Calculations on La3Cd2Sb3O14 (No. 166) with DFT (r2SCAN) yield an energy separation between the two highest valence bands of 0.00 eV.
Calculations on Ba3Zr2Se7 (No. 139) with r2SCAN+rVV10 yield an energy separation between the two highest valence bands of 0.04 eV.
With DFT (r2SCAN), we obtain for collinsite (Ca2Mg(PO4)2·2H2O) an energy separation between the two highest valence bands of 0.16 eV.
With DFT (r2SCAN), we obtain for LaAgTa2O7 (No. 119) an energy separation between the two highest valence bands of 0.00 eV.
Calculations on CaBr2·6H2O (P321) with r2SCAN+rVV10 yield an energy separation between the two highest valence bands of 0.00 eV.
Calculations on KTb2CuS4 (No. 63) with DFT (r2SCAN) yield an energy separation between the two highest valence bands of 0.08 eV.
With DFT (r2SCAN), we obtain for CaMg3O4 (Pmmm) an energy separation between the two highest valence bands of 0.00 eV.
With DFT (r2SCAN), we obtain for Tl2(IO3)3 (No. 2) an energy separation between the two highest valence bands of 0.12 eV.
With r2SCAN+rVV10, we obtain for AgCuI2 (No. 31) an energy separation between the two highest valence bands of 0.00 eV.
With r2SCAN+rVV10, we obtain for C14H11BrClNO (No. 2) an energy separation between the two highest valence bands of 0.02 eV.
Calculations on Tl3PmAc2Se6 (No. 12) with r2SCAN+rVV10 yield an energy separation between the two highest valence bands of 0.98 eV.
Calculations on Ca2SBr2 (No. 166) with r2SCAN+rVV10 yield an energy separation between the two highest valence bands of 0.03 eV.
Calculations on CaHfN2 (No. 166) with DFT (r2SCAN) yield an energy separation between the two highest valence bands of 0.00 eV.
With r2SCAN+rVV10, we obtain for Rb2NaRhBr6 (No. 164) an energy separation between the two highest valence bands of 0.00 eV.
With r2SCAN+rVV10, we obtain for YH2Br (No. 166) an energy separation between the two highest valence bands of 1.63 eV.
With DFT (r2SCAN), we obtain for Li2CdZrF8 (No. 82) an energy separation between the two highest valence bands of 0.00 eV.
Calculations on Ba4Te3S (P2/c) with r2SCAN+rVV10 yield an energy separation between the two highest valence bands of 0.00 eV.
With DFT (r2SCAN), we obtain for CsLaCdO3 (No. 11) an energy separation between the two highest valence bands of 0.00 eV.
Calculations on BiScS3 (No. 11) with r2SCAN+rVV10 yield an energy separation between the two highest valence bands of 0.34 eV.
With r2SCAN+rVV10, we obtain for C8H8Br2 (P21/c) an energy separation between the two highest valence bands of 0.00 eV.
With DFT (r2SCAN), we obtain for MgZn4Se5 (P3m1) an energy separation between the two highest valence bands of 0.00 eV.
With r2SCAN+rVV10, we obtain for Ra3Ti2S7 (No. 139) an energy separation between the two highest valence bands of 0.00 eV.
Calculations on C10H7ClN4 (No. 2) with r2SCAN+rVV10 yield an energy separation between the two highest valence bands of 0.00 eV.
Calculations on AgIn2PSe2 (No. 119) with r2SCAN+rVV10 yield an energy separation between the two highest valence bands of 0.00 eV.